First-principles data

Mo(110) (clean surface), surface Mo atom (bonded to H and 10 Mo; level with the adsorbate-free surface's top heavy atom; one of 6 alike) beside reacted GeH4 (split into GeH (on Mo) and 3 × H (on Mo)), coverage 0.89 per nm²; r2SCAN on r2SCAN+rVV10 geometries (remark: other products may be lower); Bader charge of Mo (ground state): 0.08 e; Bader charge of Mo (with the core hole, counting its charge): -0.36 e; range of the initial-state Mo 3d5/2 shifts over the like atoms (highest less lowest): 0.06 eV